First-principles data

Crystal	Symmetry	Case	Method	Remark	Result
otherwise clean Si(001)-2×1	-	reaction SiHCl2* → SiHCl* + Cl* (decomposition of an adsorbed fragment; the group's Cl moves to a surface Si atom that is three or more bonds from its site, and its Si atom bonds to a surface Si atom that is two bonds from its site) at the two atoms of one dimer (Si-SiHCl2 and Si-H), 2.36 nm² cell	transition-state theory on r2SCAN+rVV10	this method missed its lab check on barriers; a state with two lone dangling bonds may have a lower, spin-polarized form	base-10 logarithm of the rate constant (s⁻¹) at 400 °C, with the start of the path as the reference state 7.4; base-10 logarithm of the rate constant (s⁻¹) at 600 °C, with the start of the path as the reference state 8.5; base-10 logarithm of the rate constant (s⁻¹) at 800 °C, with the start of the path as the reference state 9.2; base-10 logarithm of the rate constant (s⁻¹) at 1000 °C, with the start of the path as the reference state 9.7
2-atom tungsten cluster on the α-cristobalite SiO₂(101) surface functionalized with 4.9 NH₂ groups per nm²	-	best structure from the search, no reaction with the substrate	r2SCAN+rVV10	this method missed its lab check; rests on an intact structure that is metastable against reacting with the surface; the surface is metastable, as it has a lower form	E_form per atom (vs. bulk metal) 5.50 eV; binding energy per atom relative to free atoms (positive = bound) 2.85 eV
gaseous WCl5(NCMe)⁻	-	triplet, anion of: (acetonitrile)pentachlorotungsten	ωB97X-D3(BJ)	-	widest Cl–W–N angle 180 degrees
acid hydrolysis of the P–F bond in [PH(O)₂–F]⁻ by H₃O⁺ in aqueous solution	-	with 3 extra explicit water molecules and 1 M etchant, via an associative route	DLPNO-CCSD(T)/CBS//B3LYP-D4 plus ωB97M-V/SMD solvation	this method missed its lab check; in ωB97M-V/SMD it lies below a neighboring minimum, so is no barrier from that side; probably too high, as the hydronium must stay beside the bond	Gibbs energy ΔG of transition state 2 (transfer of hydrogen) relative to the infinitely separated reactants at 25 °C 80.7 kJ/mol
gas-phase reaction TiCl3(NHiPr) → TiCl3(NH2) + propene	-	-	PBE0-D3(BJ)	not checked against measurements	reaction enthalpy ΔHr at T = 298 K 97.1 kJ/mol; ΔS(298 K, 1 bar) for the reaction 193 J/(mol K)
polar orthorhombic (Pca21) ZrO₂ with Ta on 12.5% of the cation sites and N on 6.25% of the anion sites	-	stress-free, Zr₂₈Ta₄O₆₀N₄ SQS supercell, one configuration	r2SCAN+rVV10	-	effective CN of N 3.6; mean N bond length 2.106 angstrom
reaction Mo((CH3)3CNH)(NH)* + H* → Mo(NH)* + (CH3)3CNH2* on Mo/N-terminated β-Mo2N(001)	-	-	harmonic transition-state theory on RPBE//rev-vdW-DF2	only an estimate, as no saddle converged	log10 k_fwd (s⁻¹ per site, unit coverages) at 200 °C -12.7; log10 k_fwd (s⁻¹ per site, unit coverages) at 300 °C -8.2; log10 k_fwd (s⁻¹ per site, unit coverages) at 400 °C -5.0
β-Si₃N₄	P6₃/m	Y on the Si site (YSi), total magnetic moment 1 μB for q = 0 and 0 μB for q = -1	r2SCAN meta-GGA	from an extrapolated curve; such values missed their lab check	reorganization energy in charge state 0, from the optimized geometry of charge state -1 0.50 eV; Huang-Rhys parameter for charge state 0, from the relaxed geometry of charge state -1 7.6
Ru(CH3NC(CH3)NCH2)(Me-amd) adsorbed on Al-terminated RuAl(100)	-	Me-amd: N,N'-dimethylacetamidinate	optB88-vdW//rev-vdW-DF2	the same calculation in rev-vdW-DF2 missed its lab check	formation energy relative to Ru(s), CH₄(g), NH₃(g) and H₂(g) 6.29 eV
free pair of neutral lithium and ruthenium atoms	-	stationary Ru atom bombarded by Li at the stated lab energy, classical treatment, repulsive wall only, lowest state found	scalar-relativistic r2SCAN	not checked against measurements	nuclear stopping power per unit atomic number density at 107 eV 24.3 eV Å²; nuclear stopping power per unit atomic number density at 321 eV 38.8 eV Å²; nuclear stopping power per unit atomic number density at 1069 eV 57.0 eV Å²; nuclear stopping power per unit atomic number density at 3206 eV 66.5 eV Å²
polar Pca2₁ phase of ZrO₂ with 3.12 cat.% Zn and compensating vacancies on 1.56% of O sites	-	(111) film, +2% biaxial strain, Zr₃₁ZnO₆₃ SQS cell, single domain, axis 1 = long axis, axis 3 ∥ P (fluorite reference)	DFT-LDA	not checked against measurements	substrate-clamped piezoelectric constant d33,f in the out-of-plane direction 3.88 pm/V
amorphous Ta₂O₅ with 4.7 OH/nm²	-	reaction O-H* + Ru(PhEt)(Et-chd) → O-Ru(Et-chd)(PhEt·H)* (Ru(PhEt)(Et-chd) = (1-ethyl-1,4-cyclohexadiene)(ethylbenzene)ruthenium), slab cell with a surface area of 1.27 nm²	r2SCAN+rVV10	one patch of a glass that a learned potential made; the path runs on past a lower product; the slab has a lower form	H-C distance of the bond formed in the reaction, in the product geometry 1.09 angstrom; Ru-O distance of the bond formed in the reaction, in the product geometry 2.37 angstrom